Computed values

compound & symmetry & theory & remark & result \\
\hline
Mo$_8$Ta & #139 & r2SCAN meta-GGA & - & E$_f$ -0.07 eV atom⁻¹ \\
6H-perovskite Ir$_2$ScBa$_3$O$_9$ & - & r2SCAN meta-GGA & the magnetic order is undecided & net magnetic moment μ 0.05 μ_B/atom \\
GaMn$_3$V$_2$ & #164 & r2SCAN meta-GGA & - & largest local moment 3.07 Bohr magnetons; μ$_{0M}$ 0.63 T; modulus of the electron spin polarization P(E$_F$) 1 % \\
VAl2 & I41/amd & r2SCAN meta-GGA & - & bulk modulus B 135 GPa \\